ZrCr4As2 (P42/mnm)
functional: r2SCAN
maximum on-site magnetic moment: 2.86 μ_B
saturation magnetic polarisation J_s: 0.00 T
magnitude of the spin polarisation of the Fermi-level density of states: 0.0 %
FM stabilisation energy against the most favourable competing order: -303 meV per magnetic atom